formula; space group; method; lowest photon energy with direct absorption coefficient α_dir ≥ 1 μm⁻¹ [eV]; theoretical excess of the optical onset over the energy gap [eV]; lowest photon energy with direct absorption coefficient α_dir ≥ 10 μm⁻¹ [eV]; linear absorption coefficient (direct transitions, 589 nm) [per μm]; maximum theoretical PV efficiency for a 0.5-micrometer-thick absorber (direct absorption only) [%]
monoclinic C5H6CdCl3N3O2; C2/c; r2SCAN+rVV10 shifted to the HSE06 gap; 3.37; 0.00; 3.53; 0.00; 1.9